Simulation summary

We ran GGA-PBEsol on Cd2MgSe3 in P3m1, #156 and found that its conduction-band effective mass is 0.09 m0.

When Pt3SSe3Te2 in Cm, #8 is calculated with GGA-PBEsol, the volume per atom is 21.0 A^3/atom.